crystal, symmetry, case, theory, result, lab value
Ba2CaTeO6, Fm-3m, -, r2SCAN, formation energy -2.63 eV per atom, -
Gd3InO6, Ia-3, -, "HSE06, on the structure from r²SCAN, of the electrons alone, at long wavelengths", birefringence in HSE06 0.000; refractive index in HSE06 1.954, -
Sc2RuAl3, P63/mmc, (21-30) surface, r²SCAN+rVV10, surface energy 1.80 J/m², -
Fe3Pt, Fm-3m, -, r2SCAN, net magnetic moment 2.35 μB per atom, "Fe3Pt (Cu3Au (L1_2) type, ordered, Pm-3m): saturation moment per atom 2.2 μB (extrapolated to 0 K, magnetization)"